First-principles data

PtHgCd2 [Fm-3m], (111) surface | r2SCAN+rVV10 | workfunction 4.38 eV